Calculated properties

With TASK on r2SCAN geometries, we obtain for 4H-SiC (space group P6₃mc) in which Cd replaces 6.25% of the Si atoms (3.0×10²¹ cm⁻³) (ordered array of neutral impurities on hexagonal (h) sites, 4 nearest-neighbor C, pure host's r2SCAN lattice, local symmetry 3m, spin-orbit coupling neglected) (remark: not checked against measurements; another form is close in energy, and other methods may prefer it) a magnetic moment per impurity atom of 0.30 μ_B, a Cd magnetic moment of 0.04 μ_B and a magnetic moment on the neighbours of Cd of 0.16 μ_B.

With r2SCAN on r2SCAN+rVV10 geometries, we obtain for Te-site-doped 2H-MoTe2 (P63/mmc) with an atomic ratio As/(Te + As) of 1% (2.6×10²⁰ cm⁻³) (bulk layered host at its undoped r2SCAN+rVV10 lattice constants, regularly spaced neutral dopants, without spin-orbit effects) (remark: not checked against measurements; the moment in the relaxation may come from a coarse k-mesh) a magnetic moment per impurity atom of 0.15 μ_B.

Calculations on Si3Ge in the P-4m2 structure with 2.08% substitution of Si by Mn (7.5×10²⁰ cm⁻³) (ordered alloy, periodic neutral dopants, 2Si+2Ge neighbor site, undoped r2SCAN lattice parameters, site sym. mm2, w/o SOC) with DFT-r2SCAN (remark: not checked against measurements; another form is close in energy, and other methods may prefer it; its carriers are neither clearly free nor bound) yield a magnetic moment per impurity atom of 3 μ_B, a Mn magnetic moment of 3.60 μ_B and a magnetic moment on the neighbours of Mn of -0.37 μ_B.

With HSE06 on r2SCAN geometries, we obtain for Si (Fd-3m) with Mn on 1.56% of the Si sites (7.7×10²⁰ cm⁻³) (periodic array of neutral dopants, at the undoped r2SCAN lattice, site symmetry -43m, no spin-orbit coupling) (remark: not checked against measurements) a magnetic moment per impurity atom of 3 μ_B, a Mn magnetic moment of 3.87 μ_B and a magnetic moment on the neighbours of Mn of -0.42 μ_B.

With LAK on r2SCAN geometries, we obtain for carbon-doped GaP (F-43m) with a dopant concentration of 3.9×10²⁰ atoms/cm³ (1.56% of the gallium replaced) (neutral dopants in a periodic supercell, undoped r2SCAN lattice parameters, without SOC) (remark: not checked against measurements) a magnetic moment per impurity atom of 0.15 μ_B, a C magnetic moment of 0.02 μ_B and a magnetic moment on the neighbours of C of 0.04 μ_B.

Calculations on Te-site-doped 2H-MoTe2 (P63/mmc) with an atomic ratio I/(Te + I) of 2.08% (5.4×10²⁰ cm⁻³) (bulk layered host at its undoped r2SCAN+rVV10 lattice constants, regularly spaced neutral dopants, without spin-orbit effects) with LAK on r2SCAN+rVV10 geometries (remark: not checked against measurements) yield a magnetic moment per impurity atom of 0.78 μ_B, an I magnetic moment of 0.01 μ_B and a magnetic moment on the neighbours of I of 0.87 μ_B.

With TASK on r2SCAN+rVV10 geometries, we obtain for Te-site-doped 2H-MoTe2 (P63/mmc) with an atomic ratio F/(Te + F) of 2.08% (5.4×10²⁰ cm⁻³) (bulk vdW solid, neutral dopant array, undoped-host lattice parameters from r2SCAN+rVV10, site point group m, SOC off) (remark: not checked against measurements; another form is close in energy, and other methods may prefer it) a magnetic moment per impurity atom of 1 μ_B, a F magnetic moment of 0.03 μ_B and a magnetic moment on the neighbours of F of 1.22 μ_B.

Calculations on cubic BN (F-43m) with C/(C+N) = 1.56% (1.3×10²¹ cm⁻³) (periodic impurity array (q = 0), undoped r2SCAN latt. params., site sym. 3m, w/o SOC) with TASK on r2SCAN geometries (remark: not checked against measurements; another form is close in energy, and other methods may prefer it) yield a magnetic moment per impurity atom of 1 μ_B, a C magnetic moment of 0.25 μ_B and a magnetic moment on the neighbours of C of 0.09 μ_B.

With LAK on r2SCAN geometries, we obtain for Ce-doped MgZnO2 (Pmc2₁) with 3.12% of the Mg sites replaced by Ce (6.6×10²⁰ cm⁻³) (ordered alloy, periodic dopants in charge state q = 0, undoped lattice parameters from r2SCAN, w/o SOC) (remark: not checked against measurements) a magnetic moment per impurity atom of 1.01 μ_B, a Ce magnetic moment of 1.00 μ_B and a magnetic moment on the neighbours of Ce of -0.04 μ_B.

Calculations on 4H-SiC (P63mc) with Al on 0.781% of the C sites (3.8×10²⁰ cm⁻³) (periodic array of neutral dopants, site beside 4 Si (quasi-cubic), at the undoped r2SCAN lattice, site symmetry 3m, no spin-orbit coupling) with TASK on r2SCAN geometries (remark: not checked against measurements; another form is close in energy, and other methods may prefer it) yield a magnetic moment per impurity atom of 1 μ_B, an Al magnetic moment of 0.14 μ_B and a magnetic moment on the neighbours of Al of 0.20 μ_B.

Calculations on Te-site-doped 2H-MoTe2 (P63/mmc) with an atomic ratio Br/(Te + Br) of 1% (2.6×10²⁰ cm⁻³) (bulk vdW solid, neutral dopant array, undoped-host lattice parameters from r2SCAN+rVV10, site point group m, SOC off) with LAK on r2SCAN+rVV10 geometries (remark: not checked against measurements; another form is close in energy, and other methods may prefer it) yield a magnetic moment per impurity atom of 1 μ_B, a Br magnetic moment of 0.02 μ_B and a magnetic moment on the neighbours of Br of 1.41 μ_B.

Calculations on W-doped MgZnO2 (Pmc2₁), 12.5% W_Zn, 2.6×10²¹ cm⁻³ (long-range-ordered alloy, q = 0 dopant with periodic images, r2SCAN lattice of the undoped host, site point group m, no SOC) with TASK on r2SCAN geometries (remark: not checked against measurements; the host is distorted throughout the cell; another form is close in energy, and other methods may prefer it) yield a magnetic moment per impurity atom of 2 μ_B, a W magnetic moment of 1.60 μ_B and a magnetic moment on the neighbours of W of 0.03 μ_B.

With LAK on r2SCAN+rVV10 geometries, we obtain for Te-site-doped 2H-MoTe2 (P63/mmc) with an atomic ratio As/(Te + As) of 1.56% (4.1×10²⁰ cm⁻³) (bulk layered host at its undoped r2SCAN+rVV10 lattice constants, regularly spaced neutral dopants, without spin-orbit effects) (remark: not checked against measurements) a magnetic moment per impurity atom of 0.80 μ_B, an As magnetic moment of 0.07 μ_B and a magnetic moment on the neighbours of As of 0.28 μ_B.

With LAK on r2SCAN geometries, we obtain for cubic BN (F-43m) with Si on 3.12% of the N sites (2.7×10²¹ cm⁻³) (periodic array of neutral dopants, at the undoped r2SCAN lattice, site symmetry 3m, no spin-orbit coupling) (remark: not checked against measurements; another form is close in energy, and other methods may prefer it) a magnetic moment per impurity atom of 1 μ_B, a Si magnetic moment of 0.22 μ_B and a magnetic moment on the neighbours of Si of 0.29 μ_B.

With TASK on r2SCAN+rVV10 geometries, we obtain for Mo-site-doped 2H-MoTe2 (P63/mmc) with an atomic ratio Re/(Mo + Re) of 3.12% (4.1×10²⁰ cm⁻³) (bulk layered host, neutral dopants in periodic supercell geometry, lattice held at undoped r2SCAN+rVV10 values, site sym. mm2, w/o SOC) (remark: not checked against measurements; another form is close in energy, and other methods may prefer it) a magnetic moment per impurity atom of 1 μ_B, a Re magnetic moment of 0.60 μ_B and a magnetic moment on the neighbours of Re of -0.06 μ_B.